According to r2SCAN, HfPdCu (space group P4/nmm) has a mean Bader basin volume V_Bader of Hf of 13.3 Å³, a mean Bader basin volume V_Bader of Pd of 19.0 Å³ and a mean Bader basin volume V_Bader of Cu of 15.7 Å³.
At the r2SCAN level, orthorhombic MgRuB (space group Fddd) shows a mean Bader basin volume V_Bader of Mg of 6.1 Å³, a mean Bader basin volume V_Bader of Ru of 21.4 Å³ and a mean Bader basin volume V_Bader of B of 11.6 Å³.